DFT results

Formula; Space group; System; Functional; Remark; Result; measured
Mn₅Al; P2/m, #10; -; r2SCAN meta-GGA; -; bulk modulus 77 GPa; -
Na₂Mn₂C₁₂O₁₂·2H₂O; P2₁/c, #14; -; r2SCAN meta-GGA; -; "maximum atomic magnetic moment μ_max 4.21 μ_B; spontaneous magnetization 0.00 T; energy change from FM to the most stable non-FM ordering -4 meV per magnetic atom"; -
ScNiCu; Imma, #74; -; r2SCAN meta-GGA; -; bulk modulus 137 GPa; -
Li₅Sr₃Cd₂; Cmmm, #65; -; r2SCAN+rVV10; -; bulk modulus 16 GPa; -
molybdenum iron boride; P4/mbm, #127; -; r2SCAN meta-GGA; -; magnetization M 0.0 μB per atom; -
LiCrTi₂N₄; Imma, #74; neutral N vacancy, N-rich; r2SCAN meta-GGA; -; E_form 0.9 eV; -
La₈Ge₅Bi; I-4, #82; interstitial He; r2SCAN meta-GGA; -; "He binding energy (one added atom) -0.95 eV; partial atomic volume of a single added He atom 5.3 Å^3; He-induced change in net cell magnetic moment (one atom added) 0.88 μ_B"; -
MgNbPt2; P4/mmm; -; r2SCAN meta-GGA; -; "particle elongation (Gibbs–Wulff construction) 1; equilibrium crystal shape (ECS) flatness 1.15; ⟨γ⟩_Wulff 1.895 J/m2; 5 nm particle formation energy -0.570 eV/atom; sphericity of the Wulff shape 0.94"; -
HgNi2Se3; P-3m1; -; r2SCAN meta-GGA; -; "crystal density 8.03 g/cc; E_hull (compound itself excluded from the hull) -21 meV atom⁻¹; cohesive energy E_c 3.23 eV/atom; N(E_F) 0.20 per eV per atom"; -
h-MgO; P63/mmc; -; r2SCAN+rVV10; -; heat of formation -2.9 eV/atom; MgO (periclase, Fm-3m): formation enthalpy = -601.7 kJ/mol (298 K, coarse crystals)
BiInO₂; R-3m, #166; (01-15) facet; r2SCAN+rVV10; -; E_vac − E_F 3.9 eV; -
TlSrCl3; Pnma; -; r2SCAN meta-GGA; -; bulk modulus 22 GPa; -
Na₆MnTe₄; P6₃mc, #186; (10-10) facet; r2SCAN+rVV10; -; surface formation energy 0.3 J/m2; -
IrCuAl2; Cmme; -; r2SCAN meta-GGA; -; bulk modulus 192 GPa; -
Ti₃AlO; Cmcm, #63; (130) facet; r2SCAN meta-GGA; -; surface formation energy 1.8 J/m2; -
Th6Mn23-type Lu₆Fe₂₃; -; -; r2SCAN+rVV10; -; heat of formation -0.1 eV/atom; -
GdZrSb; I4/mmm, #139; -; r2SCAN meta-GGA; -; bulk modulus 79 GPa; -
CuAl₂S₄; Fd-3m, #227; -; r2SCAN meta-GGA; -; "shear modulus of elasticity 34 GPa; Young's modulus (Y) 91 GPa"; -
Cr₂SiB₂; Cmmm, #65; -; r2SCAN with the RPA's correction; -; RPA-corrected average energy of a set of vacancies 0.93 eV; -
NaLaSn; P6₃/mmc, #194; -; r2SCANh; -; "crystal density 5.09 g/cc; E_hull (compound itself excluded from the hull) -48 meV atom⁻¹"; -
Ag₃BiSe₃; R3c, #161; -; r2SCAN+rVV10; -; "crystal density 7.61 g/cc; E_hull (compound itself excluded from the hull) 46 meV atom⁻¹; cohesive energy E_c 3.08 eV/atom"; -
RbGd2Se6; Immm; -; r2SCAN meta-GGA; -; "crystal density 5.43 g/cc; E_hull (compound itself excluded from the hull) 62 meV atom⁻¹; cohesive energy E_c 4.10 eV/atom; N(E_F) 0.49 per eV per atom"; -
Mg₂Cd₂TeSe₃; C2, #5; -; HSEsol; -; "calculated lowest direct bandgap 2.29 eV; calculated band gap in the presence of spin-orbit coupling 2.12 eV; crystal density 4.67 g/cc; E_hull (compound itself excluded from the hull) 51 meV atom⁻¹"; -
Ag2HgSiSe3S; Cm; -; an optimally tuned hybrid (PBE-based); -; "tuned percentage of short-range HF exchange 30.2 %; spread of the Wannier function used for tuning 2.40 Å²"; -
hafnium silicate; I4₁/amd, #141; -; r2SCAN0; -; calculated band gap 8.5 eV; HfSiO4 (amorphous): band gap = 6.0 eV
BaSrLaBiO₆; P-1, #2; (1-12) facet; r2SCAN+rVV10; -; IP 4.9 eV; -
AlB2-type niobium diboride; -; -; DFT-LDA; -; "crystal density 7.09 g/cc; E_hull (compound itself excluded from the hull) -25 meV atom⁻¹; N(E_F) 0.33 per eV per atom"; density = 6.9 g/cm³
Cd₃BeSe₄; I-42m, #121; -; r2SCAN+rVV10; no self-trapped carrier was found; self-trapped hole (STH) binding energy 0.00 eV; -
Sc8TiN6; R-3; -; r2SCAN+rVV10; -; cell volume per atom 14 Å3/atom; -
Pb2MgO3; Pnma; (100) surface; r2SCAN meta-GGA; -; surface formation energy 0.4 J/m2; -
Ba₂CaTi₃O₉; P4/mmm, #123; (001) facet; band alignment (HSE06, as a correction to r2SCAN+rVV10); "from the mean of two faces 3.3 eV apart; about 1.8 eV less on a face of like energy; the crystal distorts in a learned potential"; HER driving force of conduction-band electrons at pH 7 from HSE06 2.10 eV; -
LaNi2Cu2Al; Cmmm; (201) surface, no spin; r2SCAN meta-GGA; -; surface formation energy 1.4 J/m2; -